Calculated properties

Calculations on monoclinic NiCuO₂ (#12) with r²SCAN yield an atomic volume of 10.3 A^3/atom. Calculations on Ga3AlPAs3 (Pmm2) (-0.75% uniaxial strain along [010]) with GFN1-xTB (tight binding) yield an atomic volume of 23.0 A^3/atom.